Relaxed structures from a DFT study of gaseous NbF4(OiPr); name: tetrafluoro(isopropoxo)niobium

They can include metastable forms and fragments. An ion may have rearranged or come apart. Learned potentials proposed many of the starting structures.

The neutral form of NbF4(OiPr) (3 C, 4 F, 7 H, 1 Nb and 1 O atoms, singlet), relaxed in ωB97X-D3(BJ):
16
pbc="F F F"
Nb 0.11 -2.15 0.266
F 0.44 -3.388 -1.105
F -1.541 -2.975 0.508
F -0.185 -1.324 1.937
F 1.831 -2.5 0.882
C 1.2 1.317 0.023
C -0.03 0.81 -0.712
C -1.345 1.26 -0.097
O 0.003 -0.637 -0.725
H 2.12 0.929 -0.44
H 1.172 1.006 1.08
H 1.231 2.416 -0.014
H 0.015 1.099 -1.775
H -1.406 0.94 0.955
H -1.416 2.357 -0.133
H -2.198 0.839 -0.65

The cation of NbF4(OiPr) (3 C, 4 F, 7 H, 1 Nb and 1 O atoms, charge +1, doublet), relaxed in ωB97X-D3(BJ):
16
pbc="F F F"
Nb 0.728 -2.113 0.716
F 1.984 -1.794 -0.557
F -0.522 -3.358 0.346
F 0.342 -0.91 2.029
F 1.828 -3.098 1.763
C 0.877 1.304 -0.626
C -0.422 0.549 -0.794
C -1.612 1.153 0.151
O -0.402 -0.751 -0.454
H 1.646 0.871 -1.284
H 1.231 1.269 0.417
H 0.74 2.358 -0.905
H -0.902 0.645 -1.791
H -1.267 1.099 1.192
H -1.714 2.191 -0.195
H -2.535 0.584 -0.008

The anion of NbF4(OiPr) (3 C, 4 F, 7 H, 1 Nb and 1 O atoms, charge -1, doublet), relaxed in ωB97X-D3(BJ):
16
pbc="F F F"
Nb -0.154 0.4 2.298
F -0.356 2.103 1.263
F 1.592 0.959 2.832
F -1.914 0.634 3
F 0.055 -1.237 3.396
C -0.803 -1.096 -1.612
C -0.221 -0.028 -0.688
C 1.16 0.437 -1.144
O -0.14 -0.569 0.618
H -1.792 -1.417 -1.247
H -0.915 -0.715 -2.642
H -0.144 -1.981 -1.632
H -0.893 0.85 -0.683
H 1.867 -0.41 -1.133
H 1.533 1.217 -0.463
H 1.124 0.854 -2.166

The neutral form of NbF3(OiPr) (3 C, 3 F, 7 H, 1 Nb and 1 O atoms, doublet), relaxed in ωB97X-D3(BJ):
15
pbc="F F F"
Nb -1.829 -1.117 -0.905
F -2.736 0.24 -1.839
F -3.166 -1.532 0.346
F -1.16 -2.065 -2.381
C -0.043 1.321 0.782
C 0.599 -0.058 0.726
C 1.874 -0.096 -0.105
O -0.331 -1.002 0.185
H 0.641 2.047 1.249
H -0.28 1.682 -0.233
H -0.972 1.297 1.373
H 0.815 -0.406 1.751
H 1.672 0.244 -1.134
H 2.277 -1.118 -0.148
H 2.638 0.564 0.335

The cation of NbF3(OiPr) (3 C, 3 F, 7 H, 1 Nb and 1 O atoms, charge +1, singlet), relaxed in ωB97X-D3(BJ):
15
pbc="F F F"
Nb -1.896 -1.286 -1.001
F -3.123 -0.012 -1.4
F -2.633 -2.606 -0.001
F -1.151 -1.956 -2.511
C 0.147 1.62 0.756
C 0.489 0.149 0.697
C 1.779 -0.202 -0.007
O -0.624 -0.533 -0.059
H 0.908 2.125 1.37
H 0.163 2.073 -0.247
H -0.832 1.791 1.226
H 0.421 -0.326 1.687
H 1.811 0.229 -1.02
H 1.93 -1.29 -0.061
H 2.613 0.224 0.571

The anion of NbF3(OiPr) (3 C, 3 F, 7 H, 1 Nb and 1 O atoms, charge -1, singlet), relaxed in ωB97X-D3(BJ):
15
pbc="F F F"
Nb -1.833 -1.185 -1.083
F -3.168 -1.144 -2.482
F -2.834 0.192 -0.166
F -1.098 -2.795 -1.845
C 0.012 1.185 1.206
C 0.639 -0.104 0.675
C 1.796 0.175 -0.285
O -0.323 -0.888 0.044
H 0.751 1.79 1.76
H -0.386 1.78 0.368
H -0.834 0.949 1.869
H 1.037 -0.68 1.538
H 1.426 0.743 -1.154
H 2.219 -0.772 -0.654
H 2.596 0.755 0.209
